Calculated properties

Formula & Symmetry & Case & Functional & Result \\
\hline
Ca$_2$O$_{10}$Si$_2$SnTi & P-1 & at 300 kelvin & DFT (r2SCAN) & lattice thermal conductivity κ$_L$ 2.8 W/(m·K); lattice thermal conductivity κ$_l$ in the absence of isotopic disorder 2.8 W/(m·K); lattice thermal conductivity κ$_L$ for 100 nm grains 2.4 W/(m·K); lattice thermal diffusivity 1.2 mm²/s; heat capacity at constant volume (C$_v$) 2.44 MJ/(m³ K); heat-capacity-weighted anharmonic phonon linewidth as a percentage of frequency 4.1 \\
CoGaLa$_2$O$_6$ & R-3 & at 300 kelvin & r2SCAN+U & lattice thermal conductivity κ$_L$ 3.3 W/(m·K); lattice thermal conductivity κ$_l$ in the absence of isotopic disorder 3.3 W/(m·K); lattice thermal conductivity κ$_L$ for 100 nm grains 2.9 W/(m·K); lattice thermal diffusivity 1.1 mm²/s; heat capacity at constant volume (C$_v$) 2.90 MJ/(m³ K); heat-capacity-weighted anharmonic phonon linewidth as a percentage of frequency 3.0 \\
K$_2$PbO$_3$ (potassium metaplumbate) & Pnma & at 300 kelvin & DFT (r2SCAN) & lattice thermal conductivity κ$_L$ 1.6 W/(m·K); lattice thermal conductivity κ$_l$ in the absence of isotopic disorder 1.6 W/(m·K); lattice thermal conductivity κ$_L$ for 100 nm grains 1.4 W/(m·K); lattice thermal diffusivity 0.80 mm²/s; heat capacity at constant volume (C$_v$) 1.97 MJ/(m³ K); heat-capacity-weighted anharmonic phonon linewidth as a percentage of frequency 5.0 \\
Lu$_2$O$_5$Ti & Pnma & at 300 kelvin & DFT (r2SCAN) & lattice thermal conductivity κ$_L$ 7.0 W/(m·K); lattice thermal conductivity κ$_l$ in the absence of isotopic disorder 7.0 W/(m·K); lattice thermal conductivity κ$_L$ for 100 nm grains 4.1 W/(m·K); lattice thermal diffusivity 2.8 mm²/s; heat capacity at constant volume (C$_v$) 2.50 MJ/(m³ K); heat-capacity-weighted anharmonic phonon linewidth as a percentage of frequency 2.3 \\
N$_6$ScY$_5$ & C2/m & at 300 kelvin & DFT (r2SCAN) & lattice thermal conductivity κ$_L$ 7.7 W/(m·K); lattice thermal conductivity κ$_l$ in the absence of isotopic disorder 7.7 W/(m·K); lattice thermal conductivity κ$_L$ for 100 nm grains 5.3 W/(m·K); lattice thermal diffusivity 3.2 mm²/s; heat capacity at constant volume (C$_v$) 2.42 MJ/(m³ K); heat-capacity-weighted anharmonic phonon linewidth as a percentage of frequency 3.0 \\
GaGeO$_3$ & P-31m & at 600 kelvin & DFT (r2SCAN) & lattice thermal conductivity κ$_L$ 12 W/(m·K); lattice thermal conductivity κ$_l$ in the absence of isotopic disorder 12 W/(m·K); lattice thermal conductivity κ$_L$ for 100 nm grains 6.5 W/(m·K); lattice thermal diffusivity 3.8 mm²/s; heat capacity at constant volume (C$_v$) 3.05 MJ/(m³ K); heat-capacity-weighted anharmonic phonon linewidth as a percentage of frequency 3.0 \\
NbCl$_4$ (niobium(IV) chloride) & C2/m & at 600 kelvin & r2SCAN+rVV10 & phonon thermal conductivity along b 3.0 W/(m·K) \\
RbSSe$_2$Sn & P-1 & at 300 kelvin & r2SCAN+rVV10 & κ$_L$ along a 1.0 W/(m·K); phonon thermal conductivity along b 0.42 W/(m·K); LTC along the c-axis 0.72 W/(m·K) \\